Computed values

- Ni(111) slab with an adatom, reaction Ni* + 2 HCl(g) + PMe3(g) → NiCl2(PMe3)(g) + H2(g) at the added Ni atom (originally bonded to 3 Ni), lateral cell area of 1.30 nm²: RPBE//r2SCAN+rVV10 (remark: not checked against measurements; a structure isn't fully relaxed; another spin state is close in energy) overall reaction energy per atom removed -1.45 eV